Simulation summary

Task: estimate the DFT (PBEsol) result for orthorhombic RuCoNiCu2Al5 in Amm2 (ε_[001] = -3.6%, uniaxial).
Answer: near-Fermi-level density of states (DOS, window half-width ≈ 0.2 eV) 0.289 states/eV per atom, largest single-site spin moment (m_max) 0.000 μ_B, strain energy per atom 11.40 meV/atom and uniaxial stress (tension positive) -8.270 GPa